First-principles data

Mo4 Ta1 [C2/m, no. 12]; DFT (r2SCAN); mean distance between the tantalum site and the 8 closest atoms: 2.767 Å